Computed values

Crystal; Space group; Method; Volume [Å³ per atom]
In2Sb4S9; P-3c1, trigonal; HSE06+D3; 23.5